First-principles data

When Al(N(CH<sub>3</sub>)<sub>2</sub>)2* + CuCl* → Al(N(CH<sub>3</sub>)<sub>2</sub>)2Cl* + Cu* on the Al-terminated θ-CuAl<sub>2</sub>(001) surface is calculated with rev-vdW-DF2 (remark: the barrier may be too low, as DFT didn't follow the whole path), the d<sub>TS</sub>(Cu-Cl), breaking bond is 2.58 angstrom, the Al-Cl bond length in the transition state (forming bond) is 2.77 angstrom, the imaginary frequency of the transition state (magnitude, rigid slab) is 77 cm⁻¹, the transition-state net Bader charge of the adsorbate is -1.88 e and the ΔZPE‡ (forward) is -0.02 eV.